Simulation summary

| compound | symmetry | theory | arithmetic mean of the Voigt and Reuss shear moduli [GPa] | Young's modulus (Voigt–Reuss–Hill average) [GPa] | highest Γ-point phonon frequency of the simulation cell [cm⁻¹] | ΔH_mix relative to P2S3 (P21/c) and P2Se3 (P21/c) [meV/atom] | Poisson's ratio ν_H in the Hill approximation |
|---|---|---|---|---|---|---|---|
| P4SeS5 | P1 | PET-OMat-S+D3(BJ) (machine-learned potential) | 13.35 | 32.02 | 491.1 | 2.040 | 0.199 |